Simulation summary

Crystal; Symmetry; System; Functional; Remark; Result
the aqueous cleavage of the Si-H bond of SiH(SiH3)2-H (a cluster model of silicon) by HF2⁻ with NH4⁺; -; 3 further explicit waters, etchant at 1 mol/L, its parts already together, associative path; DLPNO-CCSD(T)/CBS//B3LYP-D4 plus ωB97M-V/SMD solvation; this method missed its lab check; "Gibbs energy of the reactant complex relative to the separated reactants (25 °C) 31.6 kJ/mol; Gibbs energy of the first transition state relative to the separated reactants (Si-F forms and 2 H transfers, 25 °C) 89.3 kJ/mol; Gibbs energy of the intermediate relative to the separated reactants (adduct, 25 °C) 83.3 kJ/mol; Gibbs energy of the second transition state relative to the separated reactants (Si-H breaks and H transfer, 25 °C) 94.5 kJ/mol; Gibbs energy of the product complex relative to the separated reactants (25 °C) -30.6 kJ/mol"
free-standing (100) slab of monoclinic (P21/c) Hf0.5Zr0.5O2 with 8 cation layers; -; Hf planes alternating with Zr planes, no capping or adsorbates; r²SCAN+rVV10; not checked against measurements; "spacing between cation layers 1 and 2 (counted from the surface, mean of both faces) 2.204 Å; spacing between cation layers 2 and 3 (counted from the surface, mean of both faces) 2.798 Å; spacing between cation layers 3 and 4 (counted from the surface, mean of both faces) 2.248 Å; spacing between cation layers 4 and 5 (counted from the surface, mean of both faces) 2.794 Å"
monoclinic hafnium oxide; P21/c; interstitial Co atom (Co_i), N↑ − N↓ equivalent to 2 μB at q = +3 and 1 μB at q = +2; DFT-r2SCAN; -; "mass-weighted displacement ΔQ between the charge states (+3/+2) 1.79 amu^½ Å; largest displacement of an atom between the charge states (+3/+2) 0.06 Å"
(0001) face of wurtzite-structure ZnO after hydroxylation, carrying 5.6 OH bridges per nm²; -; "surface Zn atom (bonded to 4 O, and to O of the adsorbate; 1.1 Å below the adsorbate-free surface's top heavy atom) beside intact adsorbed MoO2Cl2, at a coverage of 0.92/nm²"; r²SCAN on r²SCAN+rVV10 geometries; "the slab has an unscreened polarization field; partly dissociated, with a bond stretched by over 18%; a bond of the surface opens"; "Bader charge of Zn (ground state) 1.34 e; Bader charge of Zn (with the core hole, counting its charge) 1.93 e"
amorphous oxide with a metal composition of In:Ga:Zn = 2:3:1; -; "In atom (bonded to 5 O; 3.29 Å from the defect) at an O vacancy (charge +2; the missing O was bonded to 1 In, 1 Ga and 1 Zn; nearest metals In at 2.8 Å, Zn at 2.9 Å, Ga at 3.1 Å, In at 3.3 Å and Ga at 3.5 Å)"; LAK on r²SCAN geometries; "such values missed their lab check, which had only other elements; a learned potential made the glass; includes a lasting rearrangement of the glass; the sign means little, as η is near 1"; quadrupole coupling C_Q of ¹¹⁵In -159 MHz
bare Cu(111) slab; -; "(cyclopentadienyl)tris(dimethylamido)hafnium adsorbed on a full inhibitor layer of 1,3-dimethylimidazol-2-ylidene (bound by IMe → C5H7N2* + ½ H2; 3.4 per nm²), 1.48 nm² slab cell, gas phase at 10 Pa"; transition-state theory on rev-vdW-DF2//r²SCAN+rVV10; "not checked against measurements; with estimated vibrations"; log10 of the equilibrium fractional coverage by the intact molecule, ignoring reactions (250 °C) -9.4
ligand redistribution MoF6(g) + SiH2Cl2(g) → MoClF5(g) + SiH2ClF(g); -; -; PW6B95-D3(BJ)//ωB97X-D3(BJ); not checked against measurements; activation enthalpy at 298 K (from separated reactants, singlet path) 92.8 kJ/mol
Si(100)-(2×1):H with one H per dimer atom; -; "reaction HfCpCl3 → Hf(C5H5)Cl2* + Cl* (opening one of the surface's Si-Si bonds; HfCpCl3 = trichloro(cyclopentadienyl)hafnium), in-plane cell area 1.18 nm²"; optB88-vdW//r²SCAN+rVV10; r2SCAN+rVV10 missed its lab check on barriers; "activation barrier (from the adsorbed state) 1.67 eV; transition-state energy (relative to the separated reactants) 1.04 eV"
initially bare bixbyite In2O3(111), after adsorbing 3.4 HBr per nm²; -; removal of one surface atom as InBr3(g), 1.78 nm² cell; r²SCAN+rVV10; "not checked against measurements; an upper bound"; removal energy (at the easiest site found, with any ligands taken from the surface) 5.68 eV
vacancy-compensated Ca-doped Pca2₁ ZrO2, Ca on 9.38% of cation sites and vacancies on 4.69% of O sites; -; unstressed, one Zr29Ca3O61 SQS, uniform polarization inversion, SA-type oxygen displacement across the cation planes, Pbcm structure on the path; HSE06 on r²SCAN+rVV10 geometries; "not checked against measurements; the polar phase is strongly distorted; includes an atom's hop to another site"; switching barrier 194.0 meV per formula unit
Ca-Pt compound CaPt2; P63/mmc; r2SCAN-optimized geometry; LAK + Boltzmann transport with a constant mean free path; not checked against measurements; "transverse orbital magnetoresistance Δρ/ρ (averaged over three axes, with field times mean free path at 100 T nm) 2.5 %; transverse orbital magnetoresistance Δρ/ρ (averaged over three axes, with field times mean free path at 1000 T nm) 74 %; longitudinal orbital magnetoresistance Δρ/ρ (averaged over three axes, with field times mean free path at 100 T nm) 1.2 %; longitudinal orbital magnetoresistance Δρ/ρ (averaged over three axes, with field times mean free path at 1000 T nm) 16 %"
amorphous oxide with a metal composition of In:Ga:Zn = 5:1:3; -; "O atom (bonded to 3 In and 1 Zn; 3.53 Å from the defect) at an O vacancy holding two H (charge +2; as one H on metal and a hydroxyl; the missing O was bonded to 2 In and 1 Zn; nearest metals In at 2.0 Å, In at 2.1 Å, Zn at 2.3 Å, In at 3.2 Å and Zn at 3.3 Å)"; LAK on r²SCAN geometries; "such values missed their lab check; a learned potential made the glass"; quadrupole coupling C_Q of ¹⁷O -0.72 MHz